{"formula": "negative-ion formation pathway Zr(OH) + e⁻ → OH⁻ + Zr in the gas phase", "xc": "CCSD(T)//ωB97X-D3(BJ)", "remark": "not checked against measurements; an atom's spin-orbit lowering may be too small", "minimum energy thermochemically required for the reaction at 0 K [eV]": 3.52}
{"formula": "reaction Ru(tmm)(CO)2* → Ru(tmm)(CO)* + CO* on Ru/Si-terminated CsCl-type RuSi(110)", "case": "tmm: trimethylenemethane", "xc": "rev-vdW-DF2", "remark": "this method missed its lab check", "intrinsic activation energy of the surface step, from the adsorbed reactant [eV]": 0.34}
{"formula": "amorphous SiO2 of ordinary density, built by bond switching", "case": "one H2O molecule, at one cell's bottleneck, in a ring of 8 Si and 8 O atoms, centred 1.98 Å from the nearest atom of the undisturbed glass, closest contact H to O 1.60 Å, at the transition state", "xc": "r²SCAN+rVV10", "remark": "the glass is a bond-switching model", "guest harm. vib. freq. (7th highest, glass fixed) [cm⁻¹]": 370, "guest harm. vib. freq. (8th highest, glass fixed) [cm⁻¹]": 240}
{"formula": "shorted PbTiO3 FeCAP (P4mm phase, (001) orientation) with SrO-terminated SrRuO3(001) on both sides", "case": "25 cation layers, TiO2-terminated, cubic perovskite SrRuO3 strained to match the film, abrupt interfaces, single domain", "xc": "spin-polarized r²SCAN+rVV10 on geometries relaxed without spin", "remark": "the same calculation in r2SCAN+rVV10 missed its lab check; sensitive to spin; carriers spilled into the film in r2SCAN+rVV10, so barriers and fields reflect a pinned band edge, not the interface; includes any change in the interface's bonding", "Φ_n(P away from electrode) − Φ_n(P toward electrode) [eV]": 1.83}
{"formula": "hydroxylated α-Al2O3(0001) with a bridging OH density of 15.3 nm⁻²", "case": "band of the O-H stretch of hydrogen-bonded OH bonded to two Al (one mode per cell) at the reacting site after the step O-HfCl3* + H2O → O-HfCl2(OH)* + HCl (earlier: HfCl4 binds at O-H and loses Cl as HCl), 1.4 nm² surface cell", "xc": "PBEsol", "remark": "the product may have lower forms", "average length of the bonds undergoing the stretching vibration [Å]": 0.984}
{"formula": "SiI2 adsorbed on Si-terminated TiSi(210) (axes b < c < a)", "xc": "detailed balance with unit sticking on RPBE//rev-vdW-DF2", "remark": "the same calculation in rev-vdW-DF2 missed its lab check on binding energies; a bond is so stretched that an adsorbate may be little more than its pieces", "common logarithm of the desorption rate coefficient k_des in s⁻¹ at 200 °C": -0.5, "common logarithm of the desorption rate coefficient k_des in s⁻¹ at 300 °C": 2.5, "common logarithm of the desorption rate coefficient k_des in s⁻¹ at 400 °C": 4.6}
{"formula": "atomic silicon overlayer on the molybdenum (321) surface", "case": "supercell area of 1.11 nm²", "xc": "rev-vdW-DF2", "average formation energy per adsorbate at a coverage of 13.5 nm⁻², relative to gas-phase SiH4 and H2 [eV]": -1.09, "average formation energy per adsorbate at a coverage of 16.2 nm⁻², relative to gas-phase SiH4 and H2 [eV]": -0.95}
{"formula": "reaction Al(iPr-amd)Cl* → Al(iPr-amd)* + Cl* on Al/Ni-terminated NiAl(110)", "case": "iPr-amd: N,N'-diisopropylacetamidinate", "xc": "rev-vdW-DF2", "remark": "this method puts whole depositions too far uphill", "Δ_rE for separately adsorbed species [eV]": 0.39}
{"formula": "the gas-phase ion-pair formation e⁻ + POBr → PO⁺ + Br⁻ + e⁻", "xc": "B2GP-PLYP-D3(BJ)//ωB97X-D3(BJ)", "remark": "not checked against measurements", "minimum energy thermochemically required for the reaction at 0 K [eV]": 8.16}
{"formula": "a-InGaO (In:Ga = 2:1)", "case": "O atom (neighbours Ga at 1.90 Å (which has 5 O), Ga at 1.91 Å (4 O), In at 2.25 Å (6 O), In at 2.43 Å (6 O); 3.97 Å from the defect) at an O vacancy (charge +2; the missing O was bonded to 1 In and 2 Ga; nearest metals Ga at 2.1 Å, In at 2.4 Å, Ga at 2.6 Å, In at 3.3 Å and In at 3.3 Å)", "xc": "LAK on r²SCAN geometries", "remark": "such values missed their lab check; a learned potential made the glass; the sign means little, as η is near 1", "¹⁷O quadrupole coupling C_Q (eQV_zz/h) [MHz]": 3.12, "EFG asymmetry parameter η": 0.98}
{"formula": "boron nitride", "sg": "F-43m, no. 216", "case": "Zn at an interstitial site (Zn(i)), in the q = +2 charge state", "xc": "HSE06", "remark": "from a small supercell, whose images affect the defect strongly", "minimum principal value of the onsite force-constant tensor Φ_ii of the zinc atom [eV/Å²]": 11.9, "on-site force constant of Zn along the intermediate principal axis [eV/Å²]": 32.7, "Zn self-force constant along the stiffest principal axis [eV/Å²]": 48.4}
{"formula": "melt-quenched amorphous InGaZnO4 (quench rate 3 K/ps)", "case": "O atom (bonded to 2 In and 2 Ga at 1.88 to 2.41 Å), undefected host, quenched structure no. 7", "xc": "r2SCAN", "remark": "such values missed their lab check; a learned potential made the glass", "¹⁷O quadrupole coupling C_Q (eQV_zz/h) [MHz]": -3.96, "EFG asymmetry parameter η": 0.28}